DFT results

We ran HSE06 on r2SCAN geometries on an O atom (bonded to 2 In and 1 Ga; 2.92 Å from the defect) at an O vacancy holding one H (charge -1; as H on metal; the missing O was bonded to 2 In and 1 Ga; nearest metals Ga at 1.9 Å, In at 2.0 Å, In at 2.2 Å, Zn at 3.3 Å and Zn at 3.4 Å) in low-density amorphous structure of InGaZnO<sub>4</sub> at 4.75 grams per cubic centimetre (remark: such values missed their lab check; a learned potential made the glass; the structure isn't a minimum in HSE06; metals trap two of the electrons, and in HSE06 such forms are almost never as stable as charge +1) and found that its oxygen-17 quadrupolar coupling C_Q is 5.10 MHz.
When the gas-phase reaction [Y(OMe)3]2 → 2 Y(OMe)3 is calculated with ωB97M-V//PBE0-D3(BJ) (remark: not checked against measurements), the ΔH<sub>diss</sub> at 298 K is 251.3 kJ/mol, the reaction Gibbs free energy at 298 K and 1 bar is 184 kJ/mol, the reaction Gibbs free energy at 500 K and 1 bar is 136 kJ/mol and the reaction Gibbs free energy at 700 K and 1 bar is 88 kJ/mol.